{"compound": "InTi", "space_group": "Pm3̄m, #221", "method": "LDA", "density of electronic states g(E) within roughly 0.2 eV on either side of the Fermi level [states/eV per atom]": 1.681, "⟨vF⟩ [10⁵ m/s]": 2.255, "largest local magnetic moment (spin contribution) [μB]": 0.001}